{"compound": "gaseous CdI2", "system": "name: cadmium diiodide", "method": "binary-encounter-Bethe (BEB) theory on Hartree-Fock orbitals with an ωB97M-V threshold", "remark": "not checked against measurements", "total EI cross section (10 eV) [Å²]": 0.182, "total EI cross section (12 eV) [Å²]": 1.75, "total EI cross section (15 eV) [Å²]": 4.67, "total EI cross section (20 eV) [Å²]": 8.16, "total EI cross section (30 eV) [Å²]": 12.0, "total EI cross section (50 eV) [Å²]": 14.3}
{"compound": "gaseous SnCl2(NEtMe)", "system": "name: dichloro(ethylmethylamido)tin", "method": "binary-encounter-Bethe (BEB) theory on Hartree-Fock orbitals with an ωB97M-V threshold", "remark": "not checked against measurements", "total EI cross section (10 eV) [Å²]": 0.297, "total EI cross section (12 eV) [Å²]": 0.955, "total EI cross section (15 eV) [Å²]": 3.28, "total EI cross section (20 eV) [Å²]": 7.79, "total EI cross section (30 eV) [Å²]": 14.1, "total EI cross section (50 eV) [Å²]": 19.1}
{"compound": "gaseous ZrCl3(NHtBu)", "system": "name: (tert-butylamido)trichlorozirconium", "method": "binary-encounter-Bethe (BEB) theory on Hartree-Fock orbitals with an ωB97M-V threshold", "remark": "not checked against measurements; Hartree-Fock's electronic state may differ from DFT's", "total EI cross section (10 eV) [Å²]": 0.0771, "total EI cross section (12 eV) [Å²]": 0.351, "total EI cross section (15 eV) [Å²]": 2.27, "total EI cross section (20 eV) [Å²]": 8.03, "total EI cross section (30 eV) [Å²]": 16.2, "total EI cross section (50 eV) [Å²]": 23.0}
{"compound": "gaseous MoSCl", "system": "name: chlorosulfidomolybdenum", "method": "binary-encounter-Bethe (BEB) theory on Hartree-Fock orbitals with an ωB97M-V threshold", "remark": "not checked against measurements; Hartree-Fock's electronic state may differ from DFT's", "total EI cross section (10 eV) [Å²]": 0.158, "total EI cross section (12 eV) [Å²]": 0.566, "total EI cross section (15 eV) [Å²]": 2.29, "total EI cross section (20 eV) [Å²]": 5.16, "total EI cross section (30 eV) [Å²]": 8.55, "total EI cross section (50 eV) [Å²]": 10.9}